Computed values

crystal	system	theory	remark	result
SiGe (F-43m) with Sb on 0.926% of the Si sites (2.2×10²⁰ cm⁻³)	ordered alloy, periodic array of neutral dopants, at the undoped r2SCAN lattice, no spin-orbit coupling	r2SCAN	the same calculation in HSE06 missed its lab check	theoretical change in the gap between the host-like VBM and CBM on doping -0.009 eV
gas-phase dissociative electron attachment e⁻ + SiCl(OEt) → Si(OEt) + Cl⁻	-	PBE0-D3(BJ)//ωB97X-D3(BJ)	not checked against measurements	thermodynamic threshold energy at 0 K 1.08 eV